First-principles data

NaN3 (I4/mcm)
functional: PBEsol
single-crystal elastic constant C13: 7.03 GPa
single-crystal elastic constant C33: 54.14 GPa
single-crystal elastic constant C44: 9.31 GPa
VRH Poisson's ratio: 0.282
polycrystalline longitudinal sound velocity: 4.986 km s⁻¹
vt (polycrystal): 2.747 km s⁻¹

ZnCd2MgSSe3 (Pm, No. 6)
functional: PBEsol
directionally averaged hole effective mass (harmonic mean): 0.264 m_0
isotropic shear modulus μ (Hill approximation): 18.02 GPa
Hill-averaged Young's modulus: 48.69 GPa
VRH Poisson's ratio: 0.351
polycrystalline longitudinal sound velocity: 4.041 km s⁻¹

LiBC4P4 (P-43m, No. 215)
functional: PBEsol
ΔHf: 0.94 eV/atom

titanium aluminum carbide Ti6Al2C (Fm-3m, No. 225)
functional: PBEsol
ΔHf: -0.44 eV/atom

ordered Ga0.875Al0.125S (P3m1, No. 156), uniaxial [11-20] strain of +0.5%
functional: DD-RSH-CAM
computed minimum direct band gap: 3.217 eV

GaAl3PSb3 (Pm)
functional: r²SCAN
remark: doubtful
directionally averaged hole effective mass (harmonic mean): 0.312 m_0

Mo2S2SeTe (Cm, No. 8), biaxially strained by -1% in the (100) plane
functional: HSE06+D3(BJ)
remark: without LO-TO splitting
highest Γ-point phonon frequency: 464 cm^-1

intermetallic Pt4Ag (I4/m, No. 87)
functional: HSE06
lowest ω_opt(Γ) (< 0 if imaginary): 96.75 cm^-1

fluorite-type Al2Pt (Fm-3m, No. 225), +2.4% [111] uniaxial strain, lateral dimensions fixed
functional: HSE06
lowest ω_opt(Γ) (< 0 if imaginary): 215.4 cm^-1

intermetallic HfAu2Ga (P4/mmm, No. 123)
functional: PBEsol
mean density of states in a window of roughly ±0.2 eV centred on EF: 0.618 states/eV per atom
average vF: 5.614 10⁵ m/s
isotropically averaged Drude plasma energy: 6.314 eV
basal-plane Drude plasma energy ħω_p: 6.870 eV
ħω_p,c: 5.021 eV
direction-averaged ρλ: 8.683 10⁻¹⁶ Ω m²

Li2GeS3 (Imm2, No. 44)
functional: PBEsol
vt (polycrystal): 2.135 km s⁻¹
θD from elastic constants: 264.6 K

Cd2Si2PSbAs2 (C2), +2% uniaxial strain along [010]
functional: PBEsol
lowest ω_opt(Γ) (< 0 if imaginary): 44.72 cm^-1